Within r2SCAN+rVV10, GaCsSb4Si2Se12 (I-42d) is found to have a crystallographic density Dx of 4.19 g cm⁻³, a ΔE vs. competing phases of 58 meV atom⁻¹ and a cohesive energy per atom of 3.32 eV/atom. Within r2SCAN+rVV10, Ta2Co3Te10 (C2/m) is found to have a crystallographic density Dx of 7.93 g cm⁻³, a ΔE vs. competing phases of 31 meV atom⁻¹, a cohesive energy per atom of 4.04 eV/atom and a Fermi-level density of states of 0.33 per eV per atom. Within r²SCAN, RbMo2O4 (P-1) is found to have a crystallographic density Dx of 5.68 g cm⁻³, a ΔE vs. competing phases of -16 meV atom⁻¹ and a cohesive energy per atom of 5.40 eV/atom. Within r2SCAN+rVV10, Sn2Sc9N8 (R-3m) (ISPIN = 1) is found to have a crystallographic density Dx of 4.86 g cm⁻³, a cohesive energy per atom of 6.30 eV/atom and a Fermi-level density of states of 0.327 per eV per atom. ReNd2O5 (I4/m) was studied in r²SCAN, where its crystallographic density Dx equals 8.00 g cm⁻³ and its ΔE vs. competing phases equals -36 meV atom⁻¹. Within HSE, CuNiCa2As2 (P-6m2) is found to have a crystallographic density Dx of 4.92 g cm⁻³. Sc27GeN24 (P4/mmm) was studied in r²SCAN, where its crystallographic density Dx equals 4.26 g cm⁻³, its ΔE vs. competing phases equals 16 meV atom⁻¹, its cohesive energy per atom equals 6.42 eV/atom and its Fermi-level density of states equals 0.16 per eV per atom. orthorhombic zirconium(IV) nitride was studied in r²SCAN, where its crystallographic density Dx equals 6.30 g cm⁻³, its ΔE vs. competing phases equals -28 meV atom⁻¹ and its cohesive energy per atom equals 6.98 eV/atom. Measurements on Zr3N4 (cubic (c-Zr3N4), I-43d) find a density of 7.15 g/cm³. Within r²SCAN, Mo2B9P13 (R3m) is found to have a crystallographic density Dx of 3.74 g cm⁻³ and a cohesive energy per atom of 5.09 eV/atom. Within r²SCAN, Al2PtMgO6 (R3) is found to have a crystallographic density Dx of 6.45 g cm⁻³, a ΔE vs. competing phases of 51 meV atom⁻¹ and a cohesive energy per atom of 5.58 eV/atom. BeO (P63mc) was studied in r²SCAN, where its crystallographic density Dx equals 3.02 g cm⁻³, its ΔE vs. competing phases equals -2956 meV atom⁻¹ and its cohesive energy per atom equals 6.27 eV/atom. Measurements on BeO (alpha, hexagonal, P63mc) find a density of 3 g/cm³. Measurements on BeO (hexagonal, P63mc) find a cohesive energy of 6.07 eV per atom (atomization enthalpy at 298 K, thermochemical cycle). Within r2SCAN+rVV10, La7Ni4Sb3Te6 (P31m) is found to have a crystallographic density Dx of 6.15 g cm⁻³, a ΔE vs. competing phases of 124 meV atom⁻¹ and a cohesive energy per atom of 4.92 eV/atom. Cr5Mn2SbO12 (P-3m1) was studied in r2SCAN+U, where its crystallographic density Dx equals 5.19 g cm⁻³ and its ΔE vs. competing phases equals 36 meV atom⁻¹. RuAl3O6 (R3) was studied in r²SCAN, where its crystallographic density Dx equals 5.06 g cm⁻³, its ΔE vs. competing phases equals 125 meV atom⁻¹ and its cohesive energy per atom equals 6.04 eV/atom. ScY4Si3 (I4/mcm) was studied in r²SCAN, where its crystallographic density Dx equals 4.28 g cm⁻³, its ΔE vs. competing phases equals 38 meV atom⁻¹, its cohesive energy per atom equals 5.07 eV/atom and its Fermi-level density of states equals 0.87 per eV per atom. Within r²SCAN, SrBeF4 (strontium fluoroberyllate) (I41/a) is found to have a crystallographic density Dx of 3.90 g cm⁻³, a ΔE vs. competing phases of 17 meV atom⁻¹ and a cohesive energy per atom of 5.41 eV/atom.